DFT results

* ZnBiBr (Cmcm): r2SCAN+D3(BJ) lowest optical phonon at the zone centre (negative if imaginary) 15.23 cm⁻¹
* InGeTe2 (R-3m): HSE06 lowest optical phonon at the zone centre (negative if imaginary) 38.51 cm⁻¹